Calculated properties

Formula	Case	Functional	Remark	Initial-state contribution to the In 1s binding energy shift from the average over In atoms in the defect-free film [eV]	Initial-state chemical shift of the In 1s XPS binding energy from the same atom's defect-free value [eV]
In2O3 in the amorphous state	In atom (with a share of the trapped electrons; neighbours O at 2.16, 2.17, 2.18 and 2.26 Å; nearest metal In at 2.92 Å; 2.58 Å from the defect) at interstitial H (charge -1; as a hydroxyl; nearest metals In at 2.6 Å, In at 2.7 Å, In at 2.7 Å, In at 2.7 Å and In at 2.9 Å)	r2SCAN	not checked against measurements; a learned potential made the glass; it may ionize in a larger cell; metals trap two of the electrons, and in HSE06 such forms are almost never as stable as charge +1; without the cell's charged background, about 0.2 eV higher per unit of positive charge; with the core hole its sign may differ	0.47	0.52